DFT results

* sapphire (Al₂O₃), zirconium–gallium defect pair (Zr_Al–Ga_Al), charge 0, spin 1/2, about C1 symmetry, nucleus: Al with 6 O at 1.82 to 1.98 Å, 3.64 Å from the atom with the most spin: DD-PBE0 on HSE06 geometries (remark: this charge is never the stable one) ²⁷Al quadrupolar coupling constant -3.35 MHz, spin-up minus spin-down electron count in the atom's Voronoi cell 0.003 electrons
* bare (10-10) surface of GaN, ordered monolayer of the carboxylic acid C12H24O2 (R-COOH → RCOO* + H*, R = undecyl, H* on a surface anion), 1-molecule cell, 3.04 molecules/nm²: optB88-vdW on rev-vdW-DF2 geometries (remark: this kind of calculation missed its lab check; such changes were mostly too negative) WF shift vs. uncoated substrate (flat-band vacuum-level step) -1.16 eV